First-principles data

Within LAK on r²SCAN geometries, SiGe (space group F-43m) doped with 7.3×10²⁰ cm⁻³ P occupying 3.12% of the Si sublattice (ordered alloy, neutral dopants in a periodic supercell, undoped r2SCAN lattice parameters, without SOC) (remark: not checked against measurements) is found to have a Fermi level position above the CBM (pristine host, same electron density, compensating jellium) of 0.226 eV.
Within TASK on r²SCAN geometries, In₂O₃ (Ia-3) doped with silicon to 9.5×10²⁰ cm⁻³ (3.12% of the indium sites) (neutral dopant in a periodic supercell, site coordinated by 6 O, undoped r2SCAN lattice parameters, site symmetry -3, without SOC) (remark: not checked against measurements; another form is close in energy, and other methods may prefer it) is found to have an εF − εc of 1.103 eV.
β-Ga₂O₃ (space group C2/m) doped with 1.6×10²¹ cm⁻³ Hf (4.17% substitution on the Ga sublattice) (periodic supercell, dopant charge state q = 0, site next to 6 O, undoped r2SCAN cell parameters, site point group m, SOC not included) was studied in TASK on r²SCAN geometries (remark: not checked against measurements), where its Fermi energy referenced to the CBM (RBA, dopant-free host, same electron density) equals 1.279 eV and its Fermi-level DOS of the undoped crystal in the rigid-band approximation (RBA) at the same electron density n equals 2.4e+21 per eV per cm³.
monoclinic β-Ga₂O₃ (C2/m) with 1.67% of the O atoms replaced by H (9.5×10²⁰ cm⁻³) (r2SCAN cell dimensions of the dopant-free crystal, periodic neutral dopants, site 3-fold coordinated by Ga (1 of these tetrahedral), local point group m, spin-orbit effects excluded) was studied in HSE06 on r²SCAN geometries (remark: not checked against measurements; another form is close in energy, and other methods may prefer it), where its Fermi energy referenced to the CBM (RBA, dopant-free host, same electron density) equals 1.044 eV and its Fermi-level DOS of the undoped crystal in the rigid-band approximation (RBA) at the same electron density n equals 1.7e+21 per eV per cm³.
Within DFT-r2SCAN, InP:Se (F-43m, [Se] = 1.2×10²¹ cm⁻³, 6.25% of the P sublattice) (periodic dopant array, charge state q = 0, cell fixed to the undoped r2SCAN+rVV10 lattice, no SOC) (remark: not checked against measurements) is found to have a Fermi energy referenced to the CBM (RBA, dopant-free host, same electron density) of 1.031 eV and a Fermi-level DOS of the undoped crystal in the rigid-band approximation (RBA) at the same electron density n of 7.6e+21 per eV per cm³.
InGaZnO4 (R3m) with Al on 6.25% of the Zn sites (7.7×10²⁰ cm⁻³) (crystal with Ga and Zn in separate layers, periodic array of neutral dopants, at the undoped r2SCAN lattice, no spin-orbit coupling) was studied in LAK on r²SCAN geometries (remark: not checked against measurements), where its Fermi energy referenced to the CBM (RBA, dopant-free host, same electron density) equals 0.971 eV and its Fermi-level DOS of the undoped crystal in the rigid-band approximation (RBA) at the same electron density n equals 1.5e+21 per eV per cm³.
Sn-doped InGaZnO₄ (R3m, 25% of In sites substituted, 3.1×10²¹ cm⁻³) (layered Ga/Zn ordering, periodically repeated neutral impurities, r2SCAN lattice of the pure host crystal, spin-orbit coupling not included) was studied in TASK on r²SCAN geometries (remark: not checked against measurements), where its Fermi level position above the CBM (pristine host, same electron density, compensating jellium) equals 1.933 eV.
β-Ga2O3 (C2/m) with Zr on 8.33% of the Ga sites (3.2×10²¹ cm⁻³) (periodic array of neutral dopants, site beside 6 O, at the undoped r2SCAN lattice, no spin-orbit coupling) was studied in LAK on r²SCAN geometries (remark: not checked against measurements; the Fermi level is uncertain), where its εF − εc equals 1.642 eV.
InGaZnO4 (R3m) with Hf on 6.25% of the Ga sites (7.7×10²⁰ cm⁻³) (crystal with Ga and Zn in separate layers, periodic array of neutral dopants, at the undoped r2SCAN lattice, no spin-orbit coupling) was studied in TASK on r²SCAN geometries (remark: not checked against measurements), where its Fermi level position above the CBM (pristine host, same electron density, compensating jellium) equals 0.925 eV.
Within LAK on r²SCAN geometries, Ce-doped InGaZnO₄ (R3m, 25% of In sites substituted, 3.1×10²¹ cm⁻³) (layered Ga/Zn ordering, periodically repeated neutral impurities, r2SCAN lattice of the pure host crystal, spin-orbit coupling not included) (remark: not checked against measurements; dopant states pin the Fermi level, so the carrier count is an estimate) is found to have a Fermi energy referenced to the CBM (RBA, dopant-free host, same electron density) of 0.650 eV and a Fermi-level DOS of the undoped crystal in the rigid-band approximation (RBA) at the same electron density n of 1e+21 per eV per cm³.
Within LAK on r²SCAN geometries, Zn-site-doped ZnO (P63mc, [Mo]/([Mo]+[Zn]) = 2.78%, N_Mo = 1.2×10²¹ cm⁻³) (non-SOC calculation, ordered array of charge-neutral dopants, undoped r2SCAN cell parameters, dopant point group 3m) (remark: not checked against measurements; the Fermi level is uncertain) is found to have an εF − εc of 1.589 eV.
Within LAK on r²SCAN geometries, Zn-site-doped ZnO (P63mc, [In]/([In]+[Zn]) = 6.25%, N_In = 2.6×10²¹ cm⁻³) (periodically repeated neutral dopants, lattice constants fixed at the undoped r2SCAN values, no SOC) (remark: not checked against measurements; the Fermi level is uncertain) is found to have an εF − εc of 1.672 eV.
Within DFT-r2SCAN, 4H-SiC (P63mc) with As on 6.25% of the Si sites (3.0×10²¹ cm⁻³) (periodic array of neutral dopants, site beside 4 C (quasi-cubic), at the undoped r2SCAN lattice, site symmetry 3m, no spin-orbit coupling) (remark: not checked against measurements; another form is close in energy, and other methods may prefer it) is found to have a Fermi energy referenced to the CBM (RBA, dopant-free host, same electron density) of 0.545 eV and a Fermi-level DOS of the undoped crystal in the rigid-band approximation (RBA) at the same electron density n of 1.1e+22 per eV per cm³.
Si3Ge (P-4m2) with Sb on 2.08% of the Ge sites (2.5×10²⁰ cm⁻³) (ordered alloy, periodic array of neutral dopants, at the undoped r2SCAN lattice, no spin-orbit coupling) was studied in TASK on r²SCAN geometries (remark: not checked against measurements; the sampled k-points may miss some valleys), where its Fermi level position above the CBM (pristine host, same electron density, compensating jellium) equals 0.299 eV.
c-Si (Fd-3m) at a substitutional Te doping level of 9.2×10²⁰ cm⁻³ (atomic fraction 1.85%) (periodically repeated neutral dopants, lattice constants fixed at the undoped r2SCAN values, no SOC) was studied in HSE06 on r²SCAN geometries (remark: not checked against measurements), where its Fermi level position above the CBM (pristine host, same electron density, compensating jellium) equals 0.400 eV.
ZnO in the P63mc structure containing 5.9×10²⁰ aluminum impurities per cubic centimeter on 1.39% of the zinc lattice positions (periodically repeated neutral dopants, lattice constants fixed at the undoped r2SCAN values, no SOC) was studied in TASK on r²SCAN geometries (remark: not checked against measurements), where its Fermi energy referenced to the CBM (RBA, dopant-free host, same electron density) equals 0.789 eV and its Fermi-level DOS of the undoped crystal in the rigid-band approximation (RBA) at the same electron density n equals 1.4e+21 per eV per cm³.
Within LAK on r²SCAN geometries, InGaZnO4 (R3m) with Ce on 25% of the Ga sites (3.1×10²¹ cm⁻³) (crystal with Ga and Zn in separate layers, periodic array of neutral dopants, at the undoped r2SCAN lattice, no spin-orbit coupling) (remark: not checked against measurements; the band is ill-defined, so it's taken as rigid; dopant states pin the Fermi level, so the carrier count is an estimate) is found to have an εF − εc of 0.669 eV.
Within r²SCAN on r²SCAN+rVV10 geometries, 2H-stacked MoSe₂ (P63/mmc) in which bromine substitutes for 1.56% of the selenium atoms (impurity density 5.0×10²⁰ cm⁻³) (non-SOC calculation, bulk layered phase, ordered array of charge-neutral dopants, undoped lattice constants from r2SCAN+rVV10) (remark: not checked against measurements; the sampled k-points may miss some valleys) is found to have a Fermi level position above the CBM (pristine host, same electron density, compensating jellium) of 0.110 eV.
Within LAK on r²SCAN geometries, the 3C polytype of SiC (F-43m) with arsenic substituting for 3.7% of the carbon at a dopant density of 1.8×10²¹ cm⁻³ (periodically repeated neutral dopants, lattice constants fixed at the undoped r2SCAN values, no SOC) (remark: not checked against measurements) is found to have a Fermi energy referenced to the CBM (RBA, dopant-free host, same electron density) of 0.694 eV and a Fermi-level DOS of the undoped crystal in the rigid-band approximation (RBA) at the same electron density n of 4.4e+21 per eV per cm³.
Within DFT-r2SCAN, c-Si (Fd-3m) at a substitutional As doping level of 2.3×10²⁰ cm⁻³ (atomic fraction 0.463%) (periodically repeated neutral dopants, lattice constants fixed at the undoped r2SCAN values, no SOC) (remark: not checked against measurements) is found to have a Fermi level position above the CBM (pristine host, same electron density, compensating jellium) of 0.120 eV.
Si₃Ge (P-4m2) doped with 1.9×10²⁰ cm⁻³ phosphorus (1.56% of the Ge sites) (ordered alloy, neutral dopants in a periodic supercell, undoped r2SCAN lattice parameters, without SOC) was studied in DFT-r2SCAN (remark: not checked against measurements; the sampled k-points may miss some valleys), where its εF − εc equals 0.227 eV.
Within TASK on r²SCAN geometries, Zn-site-doped ZnO (P63mc, [Lu]/([Lu]+[Zn]) = 2.78%, N_Lu = 1.2×10²¹ cm⁻³) (periodically repeated neutral dopants, lattice constants fixed at the undoped r2SCAN values, no SOC) (remark: not checked against measurements) is found to have an εF − εc of 1.129 eV.
Within TASK on r²SCAN geometries, cubic SiC (3C, F-43m) doped with 4.5×10²⁰ cm⁻³ As (0.926% of the Si sites) (periodically repeated neutral dopants, lattice constants fixed at the undoped r2SCAN values, no SOC) (remark: not checked against measurements) is found to have an εF − εc of 0.321 eV.
Within TASK on r²SCAN geometries, Si₃Ge (P-4m2) doped with bismuth to 2.5×10²⁰ cm⁻³ (2.08% of the germanium sites) (ordered alloy, neutral dopants in a periodic supercell, undoped r2SCAN lattice parameters, without SOC) (remark: not checked against measurements) is found to have a Fermi energy referenced to the CBM (RBA, dopant-free host, same electron density) of 0.297 eV and a Fermi-level DOS of the undoped crystal in the rigid-band approximation (RBA) at the same electron density n of 2.2e+21 per eV per cm³.